DFT results

According to PBEsol, Sn3Ge3Si10 (Cm) has an electronic density of states near the Fermi level (within about 0.4 eV) of 0.087 states/eV per atom.